At the r2SCAN level, Sc6WO12 (space group R-3) shows a SOC-corrected cohesive energy of 7.02 eV atom⁻¹.

According to r2SCAN, a neutral vacancy on the F sublattice (V_{F}) in monoclinic CuAu2F8 (space group P2_1/c, No. 14) (site 4e at 0.08 0.73 0.25, F-rich) has a formation energy before relaxation of 2.88 eV and a change in total magnetization of 1 Bohr magnetons.

At the r2SCAN level, the (011) facet of triclinic CuMg2(PO4)2 (space group P-1, No. 2) (Mg-terminated, with O beneath) shows an outward displacement of the outermost Mg atoms relative to the slab centre of -0.72 Å.

At the HSE06 level, H at an interstitial site (H_{i}) in orthorhombic Ba2Si5N8 (space group Pmn2_1, No. 31) shows a transition level (-1/+1) above Ev of 2.61 eV and a transition level (-1/+1) below Ec of 1.52 eV.

According to r2SCAN+rVV10 with HSE06 band edges, the K self-interstitial (K_{i}) in rhombohedral KLaTe2 (space group R-3m, No. 166) (in the growth that favours it most) has an energy of defect formation with the Fermi level at the gap centre of 0.50 eV.

At the r2SCAN with HSE06 band edges level, the Mo self-interstitial (Mo_{i}) in triclinic Y2MoO3(SeO3)3 (space group P-1, No. 2) (in the growth that favours it most) shows an energy of defect formation with the Fermi level at the gap centre of 5.22 eV.

At the r2SCAN level, a neutral vacancy on the As sublattice (V_{As}) in CeMg2Si2-type BaPd2As2 (As-rich) shows a defect formation energy of 1.66 eV.

At the r2SCAN level, the (001) facet of orthorhombic PtP2O6 (space group Pmna, No. 53) (terminated by a half layer of O, with 2 O and PtP2 beneath) shows a surface energy σ of 1.03 J/m^2.

At the r2SCAN level, diffusion of interstitial N in hexagonal WS2 (space group P6_3/mmc, No. 194) (bulk 2H, charge state 0, unpaired electrons: 1) shows a migration barrier in the (0 0 1) plane of 2.63 eV and an upper limit of the migration energy for three-dimensional diffusion of 2.77 eV.

At the HSE06 level, the (112) surface of GeSiO4 (space group I-4) (ending in O over GeSi, from the bulk band edges) shows an ionization potential (IP) of 9.81 eV.

According to r2SCAN, the (010) facet of orthorhombic BaCaCuF6 (space group Imma, No. 74) (terminated by a half layer of F, with BaCaF2 beneath, from the bulk band edges) has an electron affinity (EA) of 4.85 eV.

According to r2SCAN with HSE06 band edges, N on O's site in TiGeO4 (space group P21/c) (site 4e at 0.35 0.7 0.66) has a luminescence band width at 300 K for capture of a hole by the defect with charge -1 of 0.65 eV.